- NbWCrN3 (space group Cm, #8), neutral W vacancy, 24-atom simulation cell: HSE density of states N(E) averaged over approximately EF ± 0.4 eV 0.145 states/eV per atom, net spin magnetisation per cell 0.004 Bohr magnetons, maximum site-projected spin moment 2.510 Bohr magnetons
- Pb8S5SeTe2 (space group P2/m, #10), neutral Se-on-Pb antisite (next to 4 S and 2 Te), pure-element reservoirs, 32-atom supercell: mBEEF (remark: doubtful: it includes the strain energy of another functional's geometry) formation energy E_f 1.7 eV
- Ba2AsH (space group P4/nmm, #129): mBEEF CBM effective mass 0.34 m₀
- Ga4Se3S (space group Pmc21, #26), isolated sheet, 1L: r2SCAN-L (remark: doubtful) E_vac − E_VBM 6.0 eV
- thallous bromide (space group P63/mmc, #194): r2SCAN+rVV10+SOC heat of formation -1.0 eV/atom [experiment: TlBr (Pm-3m): formation enthalpy = -172.4 kJ/mol (298 K)]
- HfTi5In6 (space group Immm), (001) surface, 6.3 Å film: HSE workfunction 4.2 eV
- In3Ga5Se6S2 (space group P3m1, #156), neutral interstitial Li atom, pure-element reservoirs, 48-atom supercell: r2SCAN+rVV10 (remark: doubtful: it includes the strain energy of another functional's geometry) formation energy E_f -0.4 eV
- NbPt6Ni2 (space group C2/m): r²SCAN a-axis length 11.67 Å, b 3.842 Å, lattice constant c 6.151 Å, theoretical density 17.58 g/cm³, average nearest-neighbour interatomic distance 2.662 Å, β (conventional cell) 108.9 degrees
- ZrSnS4 (100) surface (space group P21, #4), 12.5 Å slab: GGA-PBEsol CBM depth below vacuum 5.9 eV
- Ca2ZrPt3Ge4 (space group P-4m2, #115): r²SCAN a-axis length 4.206 Å, lattice constant c 11.12 Å
- HfTiCu3 (space group P4/nmm, #129): GGA-PBEsol density of states N(E) averaged over approximately EF ± 0.2 eV 0.515 states/eV per atom, modulus of rigidity (Hill average) 55.88 GPa, modulus of elasticity (Hill average) 149.0 GPa, elastic tensor component C11 176.2 GPa, elastic tensor component C12 139.2 GPa, elastic tensor component C13 123.2 GPa
- La2AgBi (space group P4/mmm, #123), neutral Ag-on-Bi antisite, 32-atom simulation cell: r²SCAN density of states N(E) averaged over approximately EF ± 0.4 eV 0.906 states/eV per atom
- Hf4AuC2S (space group P-6m2), N substituting for C, 1 in 8: r²SCAN a-axis length 3.325 Å, lattice constant c 13.01 Å, mean distance between the dopant and its 6 nearest neighbours 2.285 Å, ΔV_atom/V_atom -0.477 %
- wadsleyite-type zinc silicate, Ga on the Si site, 1 out of 4: BEEF-vdW (remark: doubtful) net spin magnetisation per cell 0.499 Bohr magnetons, maximum site-projected spin moment 0.079 Bohr magnetons
- MoFe4 (space group I4/m, #87): r²SCAN (remark: doubtful: it includes the strain energy of another functional's geometry) heat of formation 0.1 eV/atom
- In2Al4N3P3 (space group P3m1, #156): HSE computed largest spacing between adjacent energy levels near the Fermi level 0.213 eV, computed gap between the highest occupied and lowest unoccupied levels 0.213 eV
- Pt3Cu4 (space group C2/m, #12): EAM (force field) mean atomic volume 13 Å^3/atom
- W2RuCuAl4 (space group Pmm2, #25): GGA-PBEsol density of states N(E) averaged over approximately EF ± 0.4 eV 0.533 states/eV per atom
- Fe2CrO5 (space group C2/c): GGA-PBEsol a-axis length 9.316 Å, b 4.812 Å, lattice constant c 6.863 Å
- Sc2IrInO8 (space group Cmmm, #65), neutral interstitial Li atom, 24-atom simulation cell: r²SCAN largest displacement of a host atom 0.171 Å
- SrCaGa2, (010)-cut slab, around 8 Å in thickness, indices relative to the ordered structure's axes, outermost Ca exchanged for Ba: GGA-PBEsol workfunction 2.5 eV
- MnZnTi2O6 (space group R3, #146), Al on the Zn site, 1 out of 4: r²SCAN maximum site-projected spin moment 4.218 Bohr magnetons
- Pd3Te8 (space group R-3, #148), Pt on the Pd site, 1 out of 9: r²SCAN a-axis length 9.507 Å, lattice constant c 10.80 Å, mean distance between the dopant and its 6 nearest neighbours 2.746 Å, ΔV_atom/V_atom -0.042 %
- SrGeF (space group C2/m, #12): HSE a-axis length 7.078 Å, b 4.089 Å, lattice constant c 9.038 Å, theoretical density 4.716 g/cm³, average nearest-neighbour interatomic distance 2.533 Å, mean interatomic distance between germanium and its 3 nearest neighbouring atoms 2.566 Å
- AgCd2AlO4 (space group I-42m, #121): HSE computed minimum direct band gap 1.778 eV
- Ga6PAs2Sb3 (space group P3m1, #156), neutral Sb-on-P antisite, pure-element reservoirs, 48-atom supercell: HSE (remark: doubtful: it includes the strain energy of another functional's geometry) formation energy E_f 0.3 eV
- ScSbSe2Te (space group Cm, #8): rVV10 CBM effective mass 0.49 m₀
- TiNi3Al4 (space group I4/mmm): PBEsol+DMFT highest long-lived on-site d-electron moment in the paramagnetic (PM) phase 0.451 Bohr magnetons, maximum instantaneous local moment of a d shell 1.700 Bohr magnetons, quasi-particle mass in units of the bare band mass 1.398
- Rb2MnCl5Br (space group I4mm): DFT-LDA maximum site-projected spin moment 2.805 Bohr magnetons
- Nb5Mo4Al (space group P4/mmm, #123): r²SCAN density of states N(E) averaged over approximately EF ± 0.2 eV 0.523 states/eV per atom
- titanium disilicide (space group P3212, #153), Mo on the Si site, 1 out of 18: r²SCAN density of states N(E) averaged over approximately EF ± 0.4 eV 0.448 states/eV per atom
- Ta5Nb2Co6 (10-11) surface (space group R-3m, #166), 4.2 Å slab: r2SCAN+rVV10 (remark: doubtful: it includes the strain energy of another functional's geometry) γ_surf 3.3 J/m²